At the DFT (r2SCAN) level, (TeOCl2)(Br2) (space group P1) shows a total magnetic moment per atom of 0.00 Bohr magnetons per atom.